Computed values

Q: What does r2SCAN+rVV10 give for SbBr2Cl (Pnma, orthorhombic)?
A: The magnetic moment is 0.0 Bohr magnetons per atom.

Q: What does DFT-PBE give for Gd2NCl3 (C2/c, monoclinic)?
A: The calculated direct gap Eg^dir is 2.37 eV.

Task: estimate the rev-vdW-DF2 result for H4S3Br2 (C2).
Answer: magnetic moment 0.0 Bohr magnetons per atom

Q: What does PBEsol+DMFT at 600 K with a fixed double counting, paramagnetic give for Ti2CrC3 (P-3m1, trigonal) (double counting: fixed, kelvin: 600)?
A: The Eg (DMFT, paramagnetic) is 0.0 eV, the effective mass enhancement from dynamical mean-field theory is 1.6, the electronic specific heat coefficient γ per formula unit from dynamical mean-field theory is 8.8 mJ/(mol K²), the maximum persistent local magnetic moment along one axis in the paramagnetic state (DMFT) is 0.6 Bohr magnetons and the largest instantaneous local magnetic moment along one axis from DMFT is 2.02 Bohr magnetons.

Q: What does r2SCAN+rVV10 give for Hf2NbO6Br (Pm, monoclinic)?
A: The cell volume per atom is 15 Å³ per atom.

Task: estimate the DFT (r2SCAN) result for ScTc (Pm-3m, cubic) (spin-unpolarized).
Answer: calculated density 7.03 g/cm^3, cohesive energy per atom 5.17 eV/atom and DOS at EF 1.37 per eV per atom

In the lab, VO (cubic, defect NaCl type, Fm-3m) shows a density of 5.76 g/cm³.
Q: What does r2SCAN+U give for VO (Cm)?
A: The calculated density is 5.53 g/cm^3 and the formation energy with respect to competing phases is 47 meV atom⁻¹.

In experiments on As2O3 (amorphous), the density is 3.702 g/cm³.
Task: estimate the r2SCAN+D4 result for arsenious oxide (As2O3) (Pna2_1, orthorhombic).
Answer: calculated density 3.98 g/cm^3

Q: What does DFT (r2SCAN) give for BaY4Sb12 (Im-3, cubic)?
A: The calculated density is 5.53 g/cm^3, the formation energy with respect to competing phases is 312 meV atom⁻¹, the cohesive energy per atom is 3.40 eV/atom and the DOS at EF is 0.44 per eV per atom.

Task: estimate the r2SCAN+D3 result for CaF2·5H2O (C2, monoclinic).
Answer: magnetic moment 0.0 Bohr magnetons per atom

Task: estimate the DFT-PBEsol result for Y2HfTaN5 (Cm).
Answer: calculated density 8.25 g/cm^3

Q: What does hybrid DFT (HSE06) give for RbLaEuF6 (P-6, hexagonal)?
A: The bandgap calculated with the HSE06 hybrid functional is 3.24 eV.